Computed values

Within harmonic transition-state theory on r²SCAN+rVV10//rev-vdW-DF2, the reaction SiH4* → SiH3* + H* on Ni/Si-terminated NiSi(111) precovered with 1.9 acac per nm² (1.54 nm² cell, acac: acetylacetonate) (remark: the same calculation in rev-vdW-DF2 missed its lab check on clean surfaces' barriers) is found to have a log₁₀ of the forward rate constant k_f (s⁻¹) at 200 °C of 9.9, a log₁₀ of the forward rate constant k_f (s⁻¹) at 300 °C of 10.2, a log₁₀ of the forward rate constant k_f (s⁻¹) at 400 °C of 10.3, a log10 of the backward rate constant in site⁻¹ s⁻¹ at 300 °C and unit coverages of 0.6 and a decadic logarithm of the reactive sticking coefficient at 300 °C in the absence of blocking by the layer of -1.4.

Within r²SCAN+rVV10//rev-vdW-DF2, Cl adatom overlayer on Cu(111) (simulation cell of 0.9 nm² in the surface plane) is found to have a mean formation energy per adsorbate at 1.1 per nm², against Cl2(g) of -2.35 eV, a mean formation energy per adsorbate at 3.3 per nm², against Cl2(g) of -2.35 eV, a mean formation energy per adsorbate at 4.4 per nm², against Cl2(g) of -2.37 eV, a mean formation energy per adsorbate at 5.5 per nm², against Cl2(g) of -2.34 eV, a mean formation energy per adsorbate at 6.7 per nm², against Cl2(g) of -2.31 eV and a mean formation energy per adsorbate at 7.8 per nm², against Cl2(g) of -2.24 eV.

A surface Si atom (bonded to 3 Co and 2 Si, and to Cl and Hf of the adsorbate; level with the adsorbate-free surface's top heavy atom; one of 2 alike) beside intact adsorbed HfCl4 on Si-terminated bare CoSi2(111) surface (outermost trilayer Si-Co-Si) (coverage = 0.91/nm2) was studied in r²SCAN on r²SCAN+rVV10 geometries (remark: at best metastable, as a reacted form is lower), where its atoms-in-molecules (AIM) charge on Si in the ground state equals 0.73 e and its Bader charge of Si with the core hole (hole charge included) equals -0.19 e.

A Ga atom (bonded to 5 O; to 4 O without the defect; 2.80 Å from the defect) at interstitial H (charge +1; as a hydroxyl; nearest metals Ga at 2.4 Å, Ga at 2.5 Å, Ga at 2.5 Å, Ga at 2.7 Å and Ga at 2.8 Å) in amorphous-phase Ga2O3 was studied in LAK on r²SCAN geometries (remark: such values missed their lab check; a learned potential made the glass; the sign means little, as η is near 1), where its nuclear quadrupole coupling constant C_Q of ⁷¹Ga equals 13.1 MHz.